First-principles data

| Compound | System | Theory | Internuclear separation R(Ir–Si) [angstrom] | Internuclear separation R(Ir–C) [angstrom] | ∠C–Ir–Si [°] |
|---|---|---|---|---|---|
| gaseous Ir(SiH3)(CO) | name: carbonyl(silyl)iridium | ωB97X-D3(BJ) | 2.262 | 1.764 | 88 |